Computed values

1L-BiITe/1L-BiI3 by r2SCAN+rVV10 with HSE06 band edges -> electron barrier from the lower sheet into the upper 0.015 eV
1L-WSe2/1L-BiTeI by r2SCAN+rVV10 with HSE06 band edges (remark: unreliable, as it has next to no gap) -> electron barrier from the lower sheet into the upper 1.784 eV